DFT results

When a sheet of ZnCl2 (+1% biaxial strain in its plane) is calculated with DFT (PBE), the VBM depth below vacuum is 7.92 eV. We ran DFT-LDA on a 2D form of SnGeBi4Se8 (-1.2% biaxial strain in its plane) (remark: doubtful) and found that its VBM depth below vacuum is 5.54 eV. When a 2D form of ordered InSe0.75S0.25 is calculated with r2SCAN meta-GGA (remark: doubtful), the VBM depth below vacuum is 6.27 eV. We ran HSE06@PBE on a sheet of SnGeS2Se2 (-1% uniaxial strain along a shortest lattice vector) and found that its VBM depth below vacuum is 6.23 eV. When a 2D form of Hf2ZrS6 is calculated with DFT (PBEsol), the VBM depth below vacuum is 6.33 eV. When a 2D form of GeTe is calculated with DFT (PBEsol), the VBM depth below vacuum is 4.06 eV. When a sheet of CdBrI (+0.8% biaxial strain in its plane) is calculated with DFT (PBEsol) (remark: doubtful), the VBM depth below vacuum is 6.52 eV. We ran DFT (PBEsol) on a 2D form of Ga6Se5S (remark: doubtful) and found that its VBM depth below vacuum is 5.93 eV. We ran DFT-LDA on a 2D form of BiSb3Se3Te3 (+3% uniaxial strain in its plane, at right angles to a shortest lattice vector, other dimensions held) (remark: doubtful) and found that its VBM depth below vacuum is 5.77 eV. We ran DFT (PBE) on a sheet of NiCl2 (-1.2% biaxial strain in its plane) and found that its VBM depth below vacuum is 6.63 eV. We ran DFT (PBE) on a sheet of HfSnS4 and found that its VBM depth below vacuum is 6.61 eV. When a sheet of As2Se3 (-2.4% uniaxial strain along a shortest lattice vector) is calculated with DFT (PBEsol), the VBM depth below vacuum is 4.97 eV.